At the r2SCAN meta-GGA level, TaCrN2 [Imm2] shows a density of states N(E) averaged over approximately E_F ± 0.2 eV of 0.527 states/eV per atom and a Fermi-surface average of v_F of 2.721 10⁵ m/s.
At the r2SCAN meta-GGA level, Mg6SeTe5 [Cmmm] (+2.4% biaxial strain in the (001) plane) shows an a-axis length of 6.013 Å, a b of 18.07 Å, a unit-cell edge length c of 5.792 Å, a calculated density of 4.553 g/cm3, an average distance from each atom to its closest neighbor of 2.851 Å and a minimum first-shell distance around Te of 2.896 Å.
At the PBE0@PBE level, Cs2F6InNa double perovskite shows a calculated VBM–CBM gap of 8.3 eV.
At the PET-OMat-S (machine-learned potential) level, GeSi11C2 [R3m] (-2.4% biaxial strain in the (0001) plane) shows an E_strained − E_unstrained of 11.74 meV per atom and an average in-plane normal stress (+ tensile, − compressive) of -4.578 GPa.
According to DFT (PBEsol), Cd3Mg3SSe5 [#156] (remark: doubtful: it includes the strain energy of another functional's geometry) has a ΔE_f of -0.9 eV atom⁻¹.
At the SCAN level, O6Pb2RuSn [#87] shows a magnetic moment of 0.0 μ_B/atom.
According to r2SCAN meta-GGA, Ge2SiSn [#186] has a density of states N(E) averaged over approximately E_F ± 0.2 eV of 0.019 states/eV per atom.
At the DFT-LDA level, NbSe2Te2W [#156] (-1.6% biaxial strain in the (0001) plane) (remark: doubtful) shows a density of states N(E) averaged over approximately E_F ± 0.4 eV of 0.505 states/eV per atom.
According to DFT-LDA, AlGaN2 [#156] has a m_h* (harmonic average over directions) of 0.667 m_0.
According to DFT-LDA, HfO8SiTi2 [#6] (+3% uniaxial strain along [010], other dimensions held) (remark: doubtful: the differences between the cells may be largely numerical noise or rounding) has a m_h* (harmonic average over directions) of 1.707 m_0.
At the DFT (PBEsol) level, ReMoO6 [P4mm] shows a density of states N(E) averaged over approximately E_F ± 0.2 eV of 0.165 states/eV per atom.
According to MACE-MPA-0 (machine-learned potential), B2 CuTi [#221] has a bulk modulus B of 113 GPa.